First-principles data

At the RPBE//rev-vdW-DF2 level, the reaction Ru(acac)3* → Ru(acac)2* + acac* on Ru(10-11) (acac: acetylacetonate) (remark: this method puts whole depositions too far uphill; close to its periodic image, so may depend on the cell's size) shows a ΔE of reaction with adsorbates at infinite separation of -0.41 eV. At the transition-state theory on rev-vdW-DF2//r2SCAN+rVV10 level, the reaction [C6H6N]* + HfCl4 → Cl* + [C6H6N]HfCl3 at a full inhibitor layer of aniline (bound by aniline + OH* → C6H6N* + H2O; 4.2 per nm²), less one molecule per cell, on Cu2O(100) with 5.6 bridging OH per 100 Å² (model for the native oxide on copper) (in-plane cell area 1.43 nm², pressure of the gas 10 Pa) (remark: not checked against measurements; a surface atom is drawn up, over an unknown barrier; from a constrained structure, not a true saddle; the products lie above the transition state; with estimated vibrations) shows a lg(r_net / s⁻¹) per site, competing pathways excluded, T = 150 °C of -1.0, a lg(r_net / s⁻¹) per site, competing pathways excluded, T = 250 °C of -0.9 and a lg(r_net / s⁻¹) per site, competing pathways excluded, T = 350 °C of -0.7. At the ωB97M-V/SMD//B3LYP-D4 level, the aqueous cleavage of the Si-Si bond of SiH(NH2)2-SiH3 (a cluster model of silicon-rich nitride) by OH⁻ (3 additional explicit H₂O, etchant at 1 mol L⁻¹, associative reaction path) (remark: this method missed its lab check) shows a ΔG‡ component at 25 °C from the electronic energy in vacuum of -80.3 kJ mol⁻¹, an implicit-solvent correction to the activation free energy at 25 °C of 57.0 kJ mol⁻¹, a zero-point component ΔE_ZPE of the Gibbs activation energy at 25 °C of 11.5 kJ mol⁻¹, a thermal enthalpy part of the Gibbs energy barrier at 25 °C of -3.2 kJ mol⁻¹ and an activation entropy term −TΔS‡ at 25 °C of 59.0 kJ mol⁻¹. According to B2GP-PLYP-D3(BJ)//ωB97X-D3(BJ), the gas-phase ion-pair formation e⁻ + GeMe(OMe) → GeMe⁺ + OCH3⁻ + e⁻ (remark: not checked against measurements) has a thermochemical reaction threshold ΔE(0 K) of 9.38 eV. According to HSE06+rVV10 on r2SCAN+rVV10 geometries, one Cd atom on free-standing graphene with a four-atom hole (one C and its three neighbours) (remark: the same calculation in r2SCAN+rVV10 missed its lab check) has a depth of the deepest binding site below the free-atom energy (positive if bound) of 0.19 eV and a relative energy of the deepest site (zero: adatom on pristine sheet) of -0.01 eV. According to RPBE, the Σ3 (112) symmetric tilt grain boundary about the [1-10] axis in CsCl-type RuAl, with Cl substituting for Al (boundary loaded with 1.15 solute atoms per nm²) (remark: not checked against measurements) has a segregation energy at the most favourable site relative to the corresponding bulk RuAl site, negative if bound of -0.93 eV. At the r2SCAN+rVV10//PBE0-D3(BJ) level, the gas-phase reaction Al(MeCp)Cl2 → AlCl2 + MeCp (remark: not checked against measurements) shows a ΔH_rxn at 298 K of 315.9 kJ mol⁻¹. At the TASK level, cubic MgAg2Zn (Fm-3m) (remark: not checked against measurements) shows an areal ballistic conductance for transport normal to the (001) plane of 0.841 ×10¹⁵ S/m², an areal ballistic conductance for transport normal to the (110) plane of 0.825 ×10¹⁵ S/m², an areal ballistic conductance for transport normal to the (111) plane of 0.861 ×10¹⁵ S/m² and a direction-averaged specific Sharvin conductance of 0.841 ×10¹⁵ S/m². At the r2SCAN+rVV10 level, the reaction Mo(MeCp)(CO)2(NO) → Mo(MeCp)(CO)(NO)* + CO* (Mo(MeCp)(CO)2(NO) = dicarbonyl(methylcyclopentadienyl)(nitrosyl)molybdenum) at a full inhibitor layer of acetic acid (bound by AcOH → C2H3O2* + ½ H2; 7.4 per nm²) on bare (110) face of tungsten (slab cell with a surface area of 1.48 nm²) (remark: the inhibitors move aside, over an unknown barrier) shows a Bader atomic charge of the W atom taking part in the reaction, at the transition state of 0.39 e, a Bader atomic charge of the Mo atom taking part in the reaction, at the transition state of 1.43 e and a Bader atomic charge of the C atom taking part in the reaction, at the transition state of 1.21 e. At the HSE06 on r2SCAN geometries level, an O atom (bonded to 1 In, 1 Ga and 1 Zn; 2.40 Å from the defect) at an O vacancy holding one H (charge -1; as H on metal; the missing O was bonded to 3 In and 1 Ga; nearest metals Ga at 2.0 Å, In at 2.2 Å, In at 2.3 Å, In at 2.7 Å and In at 3.0 Å) in amorphous InGaZnO4 of low density (5.53 g/cm³) (remark: such values missed their lab check; a learned potential made the glass; metals trap two of the electrons, and in HSE06 such forms are almost never as stable as charge +1) shows a ¹⁷O QCC (C_Q) of 3.96 MHz. According to r2SCAN+rVV10, one He atom in amorphous-phase Si4O5N2 (site of lowest insertion energy in one supercell, nearest atom of the unperturbed glass 2.82 Å from its center, tightest contact He–O 2.83 Å, thermal motion neglected) (remark: a learned potential made the glass) has a q_Bader(He) of -0.01 e, a maximum atomic displacement of the glass of 0.01 Å and an E_strain (glass) of 0.00 eV. At the r2SCAN with HSE06 band edges level, In on Li's site in ferroelectric LiNbO3 (R3c) (with the pure elements as reservoirs) (remark: not checked against measurements) shows a defect formation energy E^f for a mid-gap Fermi level of 0.35 eV and a q minimizing the formation energy E_f(q) at EF = Eg/2 above the VBM of 2 e. According to ωB97X-D3(BJ), the pre-reaction complex of the gas-phase reaction MoCl5 + Si(NH2)(OSiH3)3 → Mo(NH2)Cl4 + SiCl(OSiH3)3 (doublet; second reactant: a molecular model of an amino group on oxide; surface modeled: silicon oxynitride) has a distance between the Si and Cl atoms that become bonded in the reaction of 3.39 Å and a silicon-chlorine bond order from Mayer analysis for the bond that the reaction forms of 0.07. At the transition-state theory on rev-vdW-DF2//r2SCAN+rVV10 level, the reaction O-H* + MoOCl4 → O-MoOCl3* + HCl at a full inhibitor layer of bis(dimethylamino)dimethylsilane (bound by SiMe2(NMe2)2 + H* → SiC4H12N* + C2H7N; 1.8 per nm²) on a-Al2O3 with a surface OH coverage of 7.2 per nm² (in-plane cell area 1.11 nm², pressure of the gas 10 Pa) (remark: not checked against measurements; from a constrained structure, not a true saddle; one patch of a glass that a learned potential made; the products lie above the transition state; the slab has a lower form; with estimated vibrations) shows a lg(r_net / s⁻¹) per site, competing pathways excluded, T = 250 °C of 3.4, a lg(r_net / s⁻¹) per site, competing pathways excluded, T = 400 °C of 2.6 and a lg(r_net / s⁻¹) per site, competing pathways excluded, T = 550 °C of 2.1. At the DFT-PBEsol level, the band of the Si-Cl stretch of Cl bonded to Si (2 modes per cell) at the reacting site after the step SiH2Cl2(g) → SiH2Cl* + Cl* (at the two atoms of one dimer (bare Si and bare Sn)) on otherwise H-covered Si(001)-2×1 (2.4 nm² cell) (remark: the product may have lower forms) shows an average length of the stretching bonds of 2.076 Å. According to r2SCAN ΔSCF on r2SCAN+rVV10 geometries, a surface O atom (bonded to H and 2 Zn; accepting an H bond from O; 0.1 Å above the adsorbate-free surface's top heavy atom) beside the adsorbed product of the step O-H* + Zr(NMe2)4 → O-Zr(NMe2)3* + HNMe2 on hydroxylated (0001) surface of wurtzite ZnO with 5.6 bridging OH groups per nm² (surface concentration Γ = 0.92 nm⁻²) (remark: its lab check passed, but had no case like this; the slab has an unscreened polarization field; the slab's own field lowers the top's lines by roughly 0.2 eV against the substrate's; the product may have lower forms) has an O 1s core-electron binding energy (CEBE) from the adsorbate-free substrate's vacuum level on a scale anchored to one measured line of 534.65 eV, an O 1s chemical shift referenced to the substrate's own O 1s line of 1.37 eV and an initial-state part of BE(O 1s) − BE(substrate O 1s) of 0.40 eV. According to DFT-r2SCAN, the C–H complex (C_O–H_i) in monoclinic hafnia (P2_1/c) (charge +1, on the O site with 3 Hf at 2.04 to 2.14 Å, atom: O with 1 C at 1.53 Å and 3 Hf at 2.15 to 2.21 Å, 1.5 Å from the defect) has a net Bader charge on O in the ground state of -1.18 e and a defect-induced change in the Bader charge on oxygen of 0.11 e. At the ωB97M-V//r2SCAN+rVV10 level, the reaction Zr* + 4 F* + 3 H2(g) → Zr vacancy + ZrH3F(g) + 3 HF(g) at a top Zr atom (originally bonded to already come out onto the surface, 6.4 Å from its site, and has 6 F) on fluorinated m-ZrO2(-111), F areal density 18.0 × 10¹⁴ cm⁻² (restructured surface, 1.33 nm² supercell) (remark: r2SCAN+rVV10 missed its lab check on which materials etch; the surface has many rebuilt forms, and lower ones may exist; the surface is metastable, as it has a lower form) shows a ΔE_overall per atom removed of 9.25 eV. According to LAK, rhombohedral KCu4Sb2 (R-3m) (r2SCAN-optimized geometry) has a resistivity–mean free path product for transport along a, constant-λ approximation of 15.4 ×10⁻¹⁶ Ω m², a ρ₀λ product along c (constant mean free path approximation) of 3490 ×10⁻¹⁶ Ω m² and a ρλ product (constant mean free path, from the direction-averaged conductivity) of 23.1 ×10⁻¹⁶ Ω m². According to HISS + transition-state theory with r2SCAN prefactors, H interstitial in amorphous In-Zn-O (In:Zn = 2:1) (model 6 (168 atoms/cell)) (remark: a learned potential made the glass; the activation energy is too high, to judge by measurements) has a base-10 logarithm of the defect diffusivity in cm²/s at 100 °C in the +1 charge state of -15.8, a base-10 logarithm of the defect diffusivity in cm²/s at 200 °C in the +1 charge state of -12.9, a base-10 logarithm of the defect diffusivity in cm²/s at 300 °C in the +1 charge state of -11.0 and a base-10 logarithm of the defect diffusivity in cm²/s at 400 °C in the +1 charge state of -9.7. At the r2SCAN on HSE06 geometries level, Nb on the Si site (Nb_Si) in alpha-quartz silicon dioxide (P3_221) (charge -1, spin 1, about C2 symmetry, nucleus: Si with 4 O at 1.58 to 1.63 Å, 3.17 Å from the atom with the most spin, mean of 2 alike) shows an atomic spin population (Voronoi partitioning) of 0.003 electrons. According to rev-vdW-DF2 on r2SCAN+rVV10 geometries, the reaction P=O + H2O → P(OH)-OH of one molecule with one P=O bond in phosphorus-doped oxide (PSG) with 1 P per 8 Si (Si32P4O74 cell) (attack on P at one representative 1.45 Å double bond whose O is attached to 1 P, with P–O distances of 1.45, 1.57, 1.57 and 1.58 Å around the attacked atom) (remark: not checked against measurements; the glass is a bond-switching model) has a pre-reactive complex energy relative to the separated reactants (free molecule and empty glass) of -0.36 eV. According to transition-state theory on RPBE//r2SCAN+rVV10, the ligand transfer F* + AlCl(CH3)2 → CH3* + AlFCl(CH3), which hands CH3 to the added Al atom (originally bonded to 5 F) on α-AlF3(01-12) + 1 AlF3 (A = 1.92 nm² per surface cell) (remark: r2SCAN+rVV10 missed its lab check on barriers; a higher saddle may lie on the way; the barrier may be largely the molecule's release from another site; the products lie above the transition state) has a log10 k (k in s⁻¹) at 150 °C, starting from the adsorbed state of -2.9, a log10 k (k in s⁻¹) at 250 °C, starting from the adsorbed state of 0.2 and a log10 k (k in s⁻¹) at 350 °C, starting from the adsorbed state of 2.3. At the transition-state theory on r2SCAN+rVV10 level, the reaction N-H* + Mo(MeCp)(CO)2(NO) → N-Mo(CO)2(NO)* + MeCpH (Mo(MeCp)(CO)2(NO) = dicarbonyl(methylcyclopentadienyl)(nitrosyl)molybdenum) on AlN(0001) with 3/4 ML NH2 and 1/4 ML NH3 on the top-layer Al atoms (in-plane cell area 1.00 nm², pressure of the gas 10 Pa) (remark: this method missed its lab check on sticking probabilities; a higher saddle may lie on the way; the polar slab has an unscreened field; with estimated vibrations) shows a lg(r_net / s⁻¹) per site, competing pathways excluded, T = 150 °C of -28.0, a lg(r_net / s⁻¹) per site, competing pathways excluded, T = 250 °C of -22.9, a lg(r_net / s⁻¹) per site, competing pathways excluded, T = 350 °C of -19.3 and a lg(r_net / s⁻¹) per site, competing pathways excluded, T = 450 °C of -16.8. According to r2SCAN+rVV10, HF-modified α-MoO3(010) (7.0 molecules/nm² adsorbed on the bare surface) (A = 1.29 nm² per surface cell) (remark: a rebuilt layer, which a real surface needn't reach; the slab may be too thin) has a mean net atomic charge (Bader) before modification, surface Mo that gains 1 added F neighbors of 2.80 e, a ⟨q_Bader⟩ after modification, surface Mo coordinated by 1 added F of 2.89 e, a mean interatomic distance, prior to modification, along the Mo–O back bonds that stay intact, for surface Mo binding 1 added F of 1.952 Å and a mean Mo–O back-bond length after modification, intact back bonds of surface Mo bonded to 1 added F of 1.900 Å. At the harmonic transition-state theory on optB88-vdW//rev-vdW-DF2 level, the reaction AlH(N(CH3)2)2* → Al(N(CH3)2)2* + H* on Al/Sc-terminated Al3Sc(111) (remark: the same calculation in rev-vdW-DF2 missed its lab check on barriers) shows a log10(kf/s⁻¹) at 200 °C of 9.7, a log10(kf/s⁻¹) at 300 °C of 10.4, a log10(kf/s⁻¹) at 400 °C of 10.9, a log10 of the reverse rate constant in s⁻¹ at 300 °C, per site at unit coverages of 9.1 and a reactive sticking coefficient at 300 °C (log10) of 0.0. According to DD-PBE0 on HSE06 geometries, Mg on the Ga site (Mg_Ga) in beta-gallium(III) oxide (charge +1, spin 1, on the Ga site with 6 O at a mean 2.00 Å, about C1 symmetry, nucleus: Ga with 4 O at 1.81 to 1.90 Å, 4.58 Å from the atom with the most spin) (remark: the isotropic part lacks core polarization) has a ⁶⁹Ga isotropic hyperfine coupling of -27.6 MHz and a Ga-69 dipolar hyperfine constant A_dip (A∥ = A_iso + 2A_dip) of -0.35 MHz. According to DFT-r2SCAN, an In atom (neighbours O at 2.05, 2.09, 2.12, 2.32, 2.38 and 2.48 Å; nearest metal Zn at 3.13 Å; 4.02 Å from the defect) at an O vacancy (charge +1; the missing O was bonded to 1 In, 1 Ga and 2 Zn; nearest metals Ga at 1.8 Å, In at 2.0 Å, Zn at 2.6 Å, Zn at 2.8 Å and Zn at 2.9 Å) in amorphous In-Ga-Zn oxide (In:Ga:Zn = 3:1:2) (remark: not checked against measurements; a learned potential made the glass; the structure isn't a minimum in HSE06; this method's Ga and In couplings were 30 to 70% too small in two measured radicals; the isotropic part lacks core polarization; this form is never the stable one in HSE06) has an isotropic hyperfine parameter a for In-115 of 73.8 MHz, a principal hyperfine parameter Aii of ¹¹⁵In (smallest in magnitude) of 68.6 MHz, a principal hyperfine parameter Aii of ¹¹⁵In (second largest in magnitude) of 70.2 MHz and a principal ¹¹⁵In hyperfine coupling constant of greatest magnitude of 82.6 MHz. At the DFT-r2SCAN level, a Zn atom (neighbours O at 1.89, 1.94, 2.00 and 2.05 Å; nearest metal Zn at 2.86 Å; 2.51 Å from the defect) at interstitial H (charge 0; as H on metal; nearest metals Zn at 1.7 Å, Zn at 1.8 Å, Zn at 2.5 Å, Zn at 2.8 Å and Zn at 2.8 Å) in a-In-Zn-O (cation ratio In:Zn = 1:3) (remark: a learned potential made the glass; the structure isn't a minimum in HSE06; this form is never the stable one in HSE06) shows a l = 0 component of the spin population in the atom's PAW augmentation sphere of -0.002 electrons, a p-projected spin density integrated over the atomic PAW sphere of -0.002 electrons and a d-projected spin population within the atomic PAW sphere of 0.009 electrons. According to r2SCAN on r2SCAN+rVV10 geometries, a surface Mo atom (bonded to 10 Mo, and to 2 Cl of the adsorbate; 0.1 Å above the adsorbate-free surface's top heavy atom) beside the adsorbed product of the step MoCl5 → MoCl4* + Cl* on adsorbate-free Mo (110) facet (surface concentration Γ = 0.89 nm⁻²) (remark: the product may have lower forms) has a Mo Bader charge (ground state) of 0.21 e and a Bader charge of Mo with the core hole (hole charge included) of -0.20 e. According to ωB97M-V//ωB97X-D3(BJ), the addition MoOCl3(g) + NH3(g) → Mo(NH2)(OH)Cl3(g) (remark: not checked against measurements) has a ΔH‡(298 K) relative to separated reactants on the doublet surface of 98.5 kJ mol⁻¹. At the ωB97M-V//ωB97X-D3(BJ) level, the gas-phase dissociative electron attachment e⁻ + Si(NH2)(OMe)3 → Si(OMe)3 + NH2⁻ (remark: not checked against measurements) shows a thermochemical reaction threshold ΔE(0 K) of 4.34 eV.